In$_5$Ag$_6$Mg (space group C2/m) / r2SCAN / unscreened plasma frequency 7.27 eV / root-mean-square Fermi velocity 10.9 ×10⁵ m/s / bulk resistivity × electron mean free path 10.7 ×10⁻¹⁶ Ω m² / smallest principal plasma frequency 6.38 eV / max. plasma freq. 7.87 eV / best-axis ρλ 9.21 ×10⁻¹⁶ Ω m²